NbTaO3Cl4 [#1]
functional: DFT-r2SCAN
ε∞: 3.90

VBiPbO5 [#12]
functional: DFT-r2SCAN
ε∞: 5.19
minimum optical phonon frequency at q = 0: 13 1/cm
ω_max(Γ) with LO–TO splitting: 913 1/cm